## freestanding anatase (I41/amd) TiO<sub>2</sub> (100) slab with 7 cation layers, uncovered surfaces
r²SCAN+rVV10 results
remark: not checked against measurements; these methods wrongly put other TiO2 phases below rutile
energy relative to the bulk rutile (P42/mnm) phase: 317.2 meV per cation
energy of the crystal that it was cut from relative to the bulk rutile (P42/mnm) phase: -4.3 meV per cation